At the r2SCAN+SOC level, Te(i)⁰ in Sc7As2Te2 (Imm2, no. 44) (33-atom host supercell) (remark: doubtful: the average over energy may be far from the value at the Fermi level itself, and can even change the other way) shows a DOS within ~0.4 eV of EF of 0.751 states/eV per atom.
At the optB88-vdW level, a substitutional vanadium impurity at the tantalum site in A15 AuTa3 (site fraction 1/24) shows a DOS within ~0.4 eV of EF of 1.116 states/eV per atom, a spin polarization P close to the Fermi level of 1.97 %, a cell spin magnetic moment of 2.481 μB and a maximum atom-resolved spin moment of 0.851 μB.
According to MS-PBEl, Ag2Ba (Cmmm, no. 65) (remark: doubtful) has a DOS within ~0.4 eV of EF of 0.395 states/eV per atom.
According to HSE06 hybrid DFT, V(Au)⁰ in SnIn6Au2 (P-3m1, no. 164) (36-atom host supercell) has a DOS within ~0.4 eV of EF of 0.318 states/eV per atom.
At the DFT (PBEsol) level, Sn(Si)⁰ in Sn3Zr5Si (P63/mcm, no. 193) (36-atom host supercell) shows a DOS within ~0.4 eV of EF of 0.582 states/eV per atom.
According to r2SCAN meta-GGA, Ti substituting for Sc in ScPt2Zn3 (P6/mmm) (1 in 6) has a DOS within ~0.4 eV of EF of 0.453 states/eV per atom, a spin polarization P close to the Fermi level of -3.32 % and a maximum atom-resolved spin moment of 0.803 μB.
According to HSE06 hybrid DFT, Ag2Pd9Sc (P4/mmm, no. 123) has a DOS within ~0.4 eV of EF of 0.609 states/eV per atom.
According to HSE06+D3(BJ), a neutral Te interstitial in As2Te5 (C2/m) (35-atom cell) has a DOS within ~0.4 eV of EF of 0.190 states/eV per atom.
According to DFT-LDA, MgLaZn2In (I-4m2) has a DOS within ~0.4 eV of EF of 0.545 states/eV per atom.
According to r2SCAN meta-GGA, ZnCuRhHf (F-43m, no. 216) has a DOS within ~0.4 eV of EF of 0.582 states/eV per atom.
According to r2SCAN-L, Ti2GaC MAX phase (P63/mmc) has a DOS within ~0.4 eV of EF of 0.388 states/eV per atom.
At the r2SCAN meta-GGA level, Ag(Cu) (site 3 of 3) in Cu5Pd6V (C2/m, no. 12) (site fraction 1/15) shows a DOS within ~0.4 eV of EF of 0.572 states/eV per atom.
According to HSE06 hybrid DFT, Nb5HfC3N3 (P3m1, no. 156) has a DOS within ~0.4 eV of EF of 0.244 states/eV per atom.
At the MS-PBEl level, Ag3BiTe4 (C2/m) shows a DOS within ~0.4 eV of EF of 0.407 states/eV per atom.
At the r2SCAN meta-GGA level, NbNiCuAl (I-4m2) shows a DOS within ~0.4 eV of EF of 0.517 states/eV per atom, a GH of 57.13 GPa, an isotropic Young's modulus in the Voigt–Reuss–Hill (VRH) scheme of 155.2 GPa, a Poisson's ratio from the Hill-averaged bulk and shear moduli of 0.359, a polycrystalline longitudinal elastic wave velocity vl of 5.905 km/s and a vt (polycrystal) of 2.772 km/s.
According to r2SCAN+SOC, V(B)⁰ in PdPt3CaB (P6/mmm, no. 191) (36-atom host supercell) has a DOS within ~0.4 eV of EF of 0.458 states/eV per atom.